Simulation summary

VMoTe2Cl2 (P3m1), temperature: 300, grain: 50
functional: Boltzmann equation in r²SCAN+rVV10
remark: without scattering by spins
lattice thermal conductivity (κ_xx + κ_yy + κ_zz)/3 at 300 K (r2SCAN, BTE): 15.50 W/(m·K)
lattice thermal conductivity along the least conductive direction at 300 K (BTE, r2SCAN): 0.66 W/(m·K)
max/min LTC anisotropy at 300 K (DFT-r2SCAN + BTE): 34.82
orientationally averaged lattice contribution to the thermal conductivity for a crystallite size of 50 nm at 300 K (vdW-corrected r2SCAN): 6.8 W/(m·K)

ZnGa2GeN4 (Pmn21), temperature: 300, grain: 20
functional: Boltzmann equation in r²SCAN
lattice thermal conductivity (κ_xx + κ_yy + κ_zz)/3 at 300 K (r2SCAN, BTE): 91.38 W/(m·K)
lattice thermal conductivity along the least conductive direction at 300 K (BTE, r2SCAN): 89.28 W/(m·K)
max/min LTC anisotropy at 300 K (DFT-r2SCAN + BTE): 1.07
average phonon linewidth-to-frequency ratio at 300 K from the Boltzmann transport equation with r2SCAN: 0.44 %
r2SCAN BTE coherent share of κ_lat at 300 K: 0.25 %
direction-averaged κ_L (r2SCAN, 300 K, 20 nm grains): 9.6 W/(m·K)